PBEsol predicts that Li6ZnGa2 in #12 has a density ρ of 2.615 g/cm³, a mean nearest-neighbour (NN) spacing of 2.586 Å, an a-axis length of 7.864 Å, a lattice constant b of 4.552 Å, a c-axis length of 9.174 Å and a lattice angle β of the conventional cell of 107.6 °.